DFT results

HSE06 hybrid DFT run on SrPbAlNbO₆ [F4̄3m, #216] finished: ρ_calc = 7.147 g/cc, average nearest-neighbor distance ⟨dNN⟩ = 2.096 angstrom, a-axis lattice constant = 7.800 angstrom, mean separation ⟨d⟩ between strontium and its 12 closest neighbors = 2.758 angstrom, mean separation ⟨d⟩ between lead and its 12 closest neighbors = 2.758 angstrom
DFT (PBEsol) run on Ta-W compound Ta₂W [C2/m, #12] finished: ρ_calc = 17.87 g/cc, average nearest-neighbor distance ⟨dNN⟩ = 2.760 angstrom, a-axis lattice constant = 10.27 angstrom, cell parameter along the b axis = 3.215 angstrom, lattice constant c = 6.499 angstrom, β angle of the conventional unit cell = 109.0 deg
r2SCAN meta-GGA run on indium gallium aluminum arsenide (In₃Ga₂AlAs₆) [P3m1, #156] finished: ρ_calc = 5.191 g/cc, average nearest-neighbor distance ⟨dNN⟩ = 2.524 angstrom, a-axis lattice constant = 4.150 angstrom, lattice constant c = 20.60 angstrom, mean distance d_avg of the 4 nearest atoms from the As site = 2.554 angstrom
r2SCAN meta-GGA run on niobium molybdenum silicide (Nb₂MoSi₆) [C222, #21] finished: ρ_calc = 5.881 g/cc, average nearest-neighbor distance ⟨dNN⟩ = 2.551 angstrom, a-axis lattice constant = 4.716 angstrom, cell parameter along the b axis = 8.251 angstrom, lattice constant c = 6.534 angstrom, mean distance d_avg of the 10 nearest atoms from the Nb site = 2.682 angstrom